First-principles data

compound & space group & method & calculated min. direct gap [eV] \\
\hline
Au$_{6}$Cs$_{4}$S$_{5}$ & No. 157 & DFT (PBE) & 2.345 \\